reaction Ru(cymene)(tmm)* + O* → Ru(tmm)* + cyclo[C(CH(CH3)2)CH(O)CHC(CH3)CHCH]* on Ru(0001), cymene: p-cymene, tmm: trimethylenemethane | rev-vdW-DF2 (remark: this method puts whole depositions too far uphill) | reaction energy with each species adsorbed separately -1.52 eV
C2H4* + O* -> CH2CH* + OH* on Mo (111) | r2SCAN+rVV10//rev-vdW-DF2 (remark: not checked against measurements) | reaction energy with each species adsorbed separately 0.52 eV
reaction HCl* + O* → OH* + Cl* on Ir(111) | rev-vdW-DF2 (remark: not checked against measurements) | reaction energy with each species adsorbed separately -0.92 eV
step Si2H6* + Cl* → SiH3SiH2* + HCl* on Mo3Si(110) with Si termination | optB88-vdW//rev-vdW-DF2 (remark: not checked against measurements; an adsorbate has partly split) | reaction energy with each species adsorbed separately 0.55 eV